First-principles data

Si2H6 adsorbed on bare rutile TiO2(110), coverage 0.87 per nm², intact | r2SCAN+rVV10 (remark: at best metastable, as a reacted form is lower in r2SCAN+rVV10) | shortest bond from adsorbate H to surface Ti: 2.24 Å | largest change in Si-H bond length on adsorption: 0.011 Å | largest change in Si-Si bond length on adsorption: -0.003 Å